DFT results

r2SCAN meta-GGA predicts that TiV$_{6}$Mo$_{5}$ [#156] has a ρ of 7.93 g/cm³, an energy above the convex hull of competing phases of 38 meV per atom, an E$_{coh}$ per atom of 5.15 eV per atom and a total DOS at the Fermi energy of 0.82 per eV per atom.

r2SCAN+rVV10 gives Lu$_{2}$CdSe$_{4}$ [#227] an incompressibility of 63 GPa.

Boltzmann equation in r2SCAN+rVV10, with Be's mass set to 65.4 predicts that Zn$_{3}$BeTe$_{4}$ [#121] (temperature: 300, mass of: Be, mass: 65.4) has a Tr(κ$_{ph}$)/3 at T = 300 K from the phonon Boltzmann equation at the r2SCAN level, with one atomic species assigned a different mass of 15.76 W/(m K), a largest eigenvalue of κ$_{lat}$ (r2SCAN, phonon BTE, T = 300 K, one element's mass altered) of 16.06 W/(m K), a lowest directional κ$_{L}$ at 300 K (r2SCAN, phonon BTE, mass of one element altered) of 15.15 W/(m K), a κ$_{L}$,max/κ$_{L}$,min at 300 K (r²SCAN, BTE, mass of one element modified) of 1.06, a direction-averaged κ$_{L}$ at 300 K without isotope scattering (r2SCAN phonon BTE, modified atomic mass for one element) of 16.32 W/(m K) and a r²SCAN BTE mode-averaged phonon linewidth normalized by frequency at 300 K with mass substitution on one element of 0.72 %.

r2SCAN+U gives Cu$_{2}$Mg(PO$_{4}$)$_{2}$ [#14] a Debye sound velocity of 3.89 km/s, a maximum sound velocity over all directions of 7.96 km/s, a speed of the slowest acoustic mode in its slowest direction of 3.03 km/s, a characteristic acoustic impedance of the polycrystalline material of 22.7 MRayl and a κ$_{min}$ (Cahill, 300 K) of 1.18 W/(m K).

r2SCAN meta-GGA predicts that the rhombohedral molybdenum diboride (01$\bar{1}$5) surface has a workfunction of 4.4 eV.

r2SCAN meta-GGA predicts that the (011) surface of In(SeO3)(OH) [P-1] has a surface formation energy of 0.4 J m-2.

r2SCAN meta-GGA gives Sc$_{3}$Al$_{5}$O$_{12}$ [#148] a volume of 10 Å³/atom.

r2SCAN meta-GGA predicts that the (0001) surface of Hf6In2N [P-3m1] has a surface formation energy of 1.8 J m-2.

r2SCAN meta-GGA predicts that Zr3Zn3N [Fd-3m] has a volume of 16 Å³/atom.

r2SCAN meta-GGA predicts that the La$_{3}$CS$_{2}$ (102) surface [#70] has a surface formation energy of 0.8 J m-2.

r2SCAN meta-GGA gives NbV2C [Cmmm] a ρ of 6.75 g/cm³, an energy above the convex hull of competing phases of 63 meV per atom, an E$_{coh}$ per atom of 6.23 eV per atom and a total DOS at the Fermi energy of 0.54 per eV per atom.

r2SCAN+rVV10 gives ordered Hg$_{0.5}$Cd$_{0.5}$Te$_{0.5}$Se$_{0.5}$ [#24] (temperature: 300) a κ$_{L}$ along the highest-κ direction at 300 K (r2SCAN, BTE) of 0.65 W/(m K), a lattice contribution to the thermal conductivity at 300 K (directional average, single isotope per element, r2SCAN + BTE) of 0.57 W/(m K), a r2SCAN BTE 4ph share of heat-carrying phonon scattering at T = 300 K of 43.0 %, a phonon mean free path at which the normalized cumulative κ$_{L}$ reaches 0.5 (BTE with r2SCAN, T = 300 K) of 5.5 nm, a phononic thermal conductivity κ$_{ph}$ parallel to the crystallographic a axis at 300 K from the BTE at the r2SCAN level of 0.63 W/(m K) and a b-axis lattice thermal conductivity at 300 K from the Boltzmann transport equation with r2SCAN of 0.65 W/(m K).

DD-r2SCANH with spin-orbit coupling predicts that Zn3Mo2O9 [P21/m] has a DD-r2SCANH minimum direct gap minus fundamental gap of 0.07 eV.

r2SCAN with spin-orbit coupling predicts that Ag$_{2}$CdSiTe$_{4}$ [#121] has a bandgap computed using r2SCAN with SOC of 0.49 eV.

r2SCAN meta-GGA predicts that CuGaTeSe [Pmm2] has a formation energy of -0.4 eV per atom.

r2SCAN meta-GGA gives Li$_{2}$SrMg$_{2}$ [#166] an incompressibility of 21 GPa.